## amorphous 57.1HfO2-25.4SiO2-5.8Al2O3-11.6MgO (mol%)
r2SCAN+rVV10 results
remark: a learned potential made the glass; this method failed its lab check; its conductivities tend to be low
κAF(600 K): 0.874 W/(m·K)

## amorphous 84.4TiO2-15.6Al2O3 (mol%)
r2SCAN+rVV10 results
remark: a learned potential made the glass
electronic contribution to the dielectric constant: 4.93
static dielectric constant κ: 25.2